Q: What does RPBE against the same mixture give for Fe2BaNaO6 (P4/mmm, tetragonal) (compare: mixture)?
A: The energy above the competing-phase mixture (RPBE) is 156 meV atom⁻¹.

Q: What does RPBE against the same mixture give for delafossite CuNdO2 (compare: mixture)?
A: The energy above the competing-phase mixture (RPBE) is -47 meV atom⁻¹.

Q: What does RPBE against the same mixture give for LaYO3 (R3c) (compare: mixture)?
A: The energy above the competing-phase mixture (RPBE) is 23 meV atom⁻¹.

Q: What does RPBE against the same mixture give for AcAuN (C2/m) (compare: mixture)?
A: The energy above the competing-phase mixture (RPBE) is 70 meV atom⁻¹.

Task: estimate the RPBE against the same mixture result for aluminum fluoride oxide (Pmmn, orthorhombic) (compare: mixture).
Answer: energy above the competing-phase mixture (RPBE) 21 meV atom⁻¹

Task: estimate the RPBE against the same mixture result for PtPdCuS3 (Imm2, orthorhombic) (compare: mixture).
Answer: energy above the competing-phase mixture (RPBE) 7 meV atom⁻¹

Task: estimate the RPBE against the same mixture result for NiCo2MgC (P4/mmm, tetragonal) (compare: mixture).
Answer: energy above the competing-phase mixture (RPBE) 16 meV atom⁻¹

Task: estimate the RPBE against the same mixture result for OsGe4P4 (P1) (compare: mixture).
Answer: energy above the competing-phase mixture (RPBE) 46 meV atom⁻¹

Q: What does RPBE against the same mixture give for Zr2SrBaO6 (Imm2, orthorhombic) (compare: mixture)?
A: The energy above the competing-phase mixture (RPBE) is 10 meV atom⁻¹.

Q: What does RPBE against the same mixture give for Be3MgSiC3 (P2_1/m, monoclinic) (compare: mixture)?
A: The energy above the competing-phase mixture (RPBE) is 85 meV atom⁻¹.

Q: What does RPBE against the same mixture give for SbBO3 (Pna2_1, orthorhombic) (compare: mixture)?
A: The energy above the competing-phase mixture (RPBE) is 15 meV atom⁻¹.

Task: estimate the RPBE against the same mixture result for Ti3Pt3ZnSb2 (P3m1) (compare: mixture).
Answer: energy above the competing-phase mixture (RPBE) 33 meV atom⁻¹

Q: What does RPBE against the same mixture give for Al3B2P3O12(PO4)2 (I-4) (compare: mixture)?
A: The energy above the competing-phase mixture (RPBE) is 16 meV atom⁻¹.

Q: What does RPBE against the same mixture give for GeB4O8 (C2/c, monoclinic) (compare: mixture)?
A: The energy above the competing-phase mixture (RPBE) is -89 meV atom⁻¹.

Q: What does RPBE against the same mixture give for BeOs3Hf3Si2 (P-62m, hexagonal) (compare: mixture)?
A: The energy above the competing-phase mixture (RPBE) is -40 meV atom⁻¹.

Task: estimate the RPBE against the same mixture result for Hf5Si3 (P6_3/mcm, hexagonal) (compare: mixture).
Answer: energy above the competing-phase mixture (RPBE) 35 meV atom⁻¹